Simulation summary

## TiCu5 [F-43m]
r²SCAN results
stiffness coefficient c11: 234 GPa
stiffness coefficient c12: 120 GPa
stiffness coefficient c44: 76.6 GPa

## Pd₉Mn₂Nb [P4/mmm]
r²SCAN results
DOS(E_F): 0.55 per eV per atom

## Sn₂Al₂Y [Cmcm]
r²SCAN results
CIELAB lightness L*: 88
a* value: 1
yellowness (b*): -1
CIELAB chroma: 1

## Ni₃Sc₅Y₂ [Cmc2₁]
r²SCAN results
volume: 21 Å^3/atom

## TiZrTe [Pnma]
r²SCAN results
number of electrons in occupied 4d states per Zr atom: 3.4
zirconium 4d band centre (filled states only, Fermi level at zero): -2.27 eV
number of electrons in occupied 3d states per Ti atom: 3.2
titanium 3d band centre (filled states only, Fermi level at zero): -1.51 eV
number of electrons in occupied 5s states per Te atom: 1.6
tellurium 5s band centre (filled states only, Fermi level at zero): -13.46 eV

## NpHgK₂O₆ [C2/m]
HSE06 results
calculated band gap E_g: 0.4 eV

## ZrSrF₆ [Cmme]
r²SCAN results
number of electrons in occupied 4d states per Zr atom: 1.5
Zr 4d-band center vs. VBM (occupied states): -2.73 eV
number of electrons in occupied 2p states per F atom: 5.6
F 2p-band center vs. VBM (occupied states): -1.50 eV

## VP₄ [C2/c]
r2SCAN shifted to the HSE06 gap results
principal refractive index at 589 nm (37° from a): 4.10
n (λ = 589 nm, E at 15° to c): 5.16
n_b(589 nm): 5.05

## Ga₂InLa₃ [P4/mmm]
r²SCAN results
modulus of rigidity (G): 27.0 GPa
modulus of elasticity: 69.4 GPa
ν: 0.29
crystallographic density D_x: 6.59 g/cm^3
bulk modulus (K): 54.4 GPa
universal anisotropy index A^U: 1.6

## VSrCsBr₆ [P312]
r2SCAN+U+rVV10 results
m* of holes parallel to the (001) plane: 9.5 m_0
c-axis hole effective mass: 13 m_0

## SnIn₃Pd₁₂ [P4/mmm]
r²SCAN results
bare Drude plasma energy: 4.27 eV
minimum unscreened ħω_p over polarizations: 3.93 eV
negative of the ratio of the real to the imaginary part of the permittivity at 633 nm: 0.45
solar absorptivity of the opaque material: 37 %
T_lum (film thickness 10 nm): 19 %
bandwidth of hyperbolic dispersion: 0.00 eV

## AlGa₃Zn₃ [R3̄]
r²SCAN results
number of electrons in occupied 3p states per Al atom: 2.5
aluminum 3p band centre (filled states only, Fermi level at zero): -4.57 eV

## Ru₂HgRbO₈ [C2/m]
r²SCAN results
E_f: -0.9 eV atom⁻¹

## Tl2PbOsO6 [R-3]
r²SCAN results
electron effective mass in the ab plane: 1.3 m_0
electron effective mass along c: 0.79 m_0

## Ca2Ag2Al [C2/m]
r²SCAN results
volume-specific absorption cross-section σ_abs/V of a small sphere in H₂O (400–700 nm): 31 μm²/μm³
volume-specific absorption cross-section σ_abs/V of a small sphere in H₂O (700–1350 nm): 4.7 μm²/μm³

## FeBaO₄ [Pnma]
r2SCAN+U results
Ba-site V_zz: -7.35 ×10²¹ V/m²
Ba-site field-gradient asymmetry parameter: 0.74
abs(C_Q) for Ba: 42.0 MHz
highest NQR transition frequency for Ba: 22.8 MHz
Fe-site V_zz: 0.87 ×10²¹ V/m²
Fe-site field-gradient asymmetry parameter: 0.06